dissociation of adsorbed MoO2Cl2 into adsorbed MoO2Cl and Cl on the O-covered, Si-terminated Mo3Si(110) surface (11.8 O nm⁻²), slab cell with a surface area of 1.35 nm²; optB88-vdW//rev-vdW-DF2 (remark: the same calculation in rev-vdW-DF2 missed its lab check on clean surfaces' barriers; the surface itself rearranges; the layer rearranges into a higher form than its reference, and a lower one may exist; it may split as it lands; the layer has a lower arrangement that the search missed); forward activation barrier from the adsorbed reactant 0.51 eV
amorphous In-Ga oxide (In:Ga = 1:5), Ga atom (bonded to 4 O at 1.84 to 1.88 Å) (the lower in coupling of 2 such), defect-free, quenched sample 6; r2SCAN with semicore states (remark: such values missed their lab check; a learned potential made the glass); ⁷¹Ga quadrupolar coupling constant C_Q 10.6 MHz
amorphous In-Ga-Zn oxide (In:Ga:Zn = 3:1:2), H atom (of a hydroxyl; nearest O at 0.965 and 2.83 Å; its O has Zn at 2.14 Å (which has 4 O), In at 2.22 Å (6 O), Zn at 2.23 Å (5 O)) at interstitial H (charge -1; as a hydroxyl; nearest metals Ga at 2.6 Å, In at 2.7 Å, In at 2.7 Å, Zn at 2.8 Å and Zn at 2.8 Å); LAK on r2SCAN geometries (remark: such values missed their lab check, which had only other elements; a learned potential made the glass; metals trap two of the electrons, and in HSE06 such forms are almost never as stable as charge +1; includes a lasting rearrangement of the glass); ²H quadrupole coupling constant C_Q 0.300 MHz; quadrupole asymmetry parameter η 0.02
non-crystalline In-Zn oxide of metal composition In:Zn = 5:1, O atom (neighbours In at 2.05 Å (which has 5 O), In at 2.06 Å (5 O), In at 2.14 Å (5 O)), quenched sample no. 2, free of defects, convolved with a 1 eV broadening function, energies calibrated on the observed peak of ZnO; r2SCAN with a full core hole (remark: not checked against measurements; a learned potential made the glass); maximum cross-section σ_max of the 1st of 4 O K-edge absorption peaks 0.89 Mb; O K-edge XAS peak cross-section (peak 2 of 4) 0.69 Mb; O K-edge absorption cross section at the 3rd of 4 peaks 0.53 Mb; σ_abs at the 4th of 4 O K-edge maxima 0.38 Mb
amorphous In-Ga-Zn oxide (In:Ga:Zn = 2:3:1), O atom (of those within 4 Å) whose 1s level changes most at an O vacancy holding one H (charge +1); r2SCAN ΔSCF (remark: not checked against measurements; a learned potential made the glass; without the cell's charged background, about 0.2 eV higher per unit of positive charge; some sites include a lasting rearrangement of the glass); O 1s core-level binding energy shift relative to the O average in the defect-free film, averaged over the 5 sites bonded to 1 In and 2 Ga 0.35 eV; mean O 1s core-level binding-energy shift over the 4 sites bonded to 1 In, 1 Ga and 1 Zn (relative to the O mean in the defect-free film) -0.17 eV
gas-phase dissociative electron attachment e⁻ + BCl2(OSiMe3) → BCl2 + OSiMe3⁻; CCSD(T)//ωB97X-D3(BJ) (remark: not checked against measurements); thermochemical onset at 0 K 3.51 eV
quartz-type GeO2, Y-H pair (Y_Ge–H_i), charge +1, spin 1/2, about C1 symmetry, nucleus: Ge with 4 O at 1.72 to 1.79 Å, 1.79 Å from the atom with the most spin; PBEsol on HSE06 geometries (remark: a lower, rearranged state exists; the isotropic part lacks core polarization); ⁷³Ge isotropic HF parameter a 24.2 MHz; ⁷³Ge dipolar hyperfine constant T (A∥ = a_iso + 2T) 0.33 MHz
Si3H8* → SiH3SiHSiH3* + H* step on Si-terminated TaSi2(10-12) at a CH3O precoverage of 7.9 nm⁻², slab cell with a surface area of 1.53 nm²; harmonic transition-state theory on optB88-vdW//rev-vdW-DF2 (remark: the same calculation in rev-vdW-DF2 missed its lab check on clean surfaces' barriers; the surface itself rearranges; the layer rearranges into a lower form than its reference; an adsorbed state may be short-lived; it may split as it lands; the layer has a lower arrangement that the search missed; counts from the reactant's rearranged layer; the top may be too high, as its layer is in a higher form than the reactant's; the search may have missed a lower arrangement of the layer; may include a further rebuilding of the surface; getting through the layer probably has a higher barrier; only an estimate, as no saddle converged; further bonds break past the saddle); lg(k_fwd/s⁻¹) at 200 °C -8.1; lg(k_fwd/s⁻¹) at 300 °C -5.0; lg(k_fwd/s⁻¹) at 400 °C -2.7